Computed values

r2SCAN meta-GGA run on BaSrAl₄S₄Se₄ (No. 21) finished: mean distance from Sr to its 8 nearest neighbours = 3.244 Å
r2SCAN meta-GGA run on strontium calcium palladium oxide SrCaPd₂O₆ (No. 38) finished: mean distance from Sr to its 8 nearest neighbours = 2.529 Å